First-principles data

Task: estimate the DFT-r2SCAN result for in-plane migration of the B interstitial along the Σ3 (112)[11̄0] symmetric tilt boundary of CsCl-structure RuAl (remark: not checked against measurements).
Answer: defect segregation energy, E_seg, from the RuAl bulk to the boundary (negative for attraction) -1.34 eV